Task: estimate the r²SCAN result for cleavage through a sheet of Co on Al sites in the (111) plane of Al in Fm-3m (3.63 Co per nm² or 1 per 4 primitive cells of the plane, neutral cell, cut between atomic planes 2.30 Å apart, with Co in the crystal before cleaving) (remark: estimated from the stress that remains).
Answer: expansion perpendicular to the sheet -0.21 Å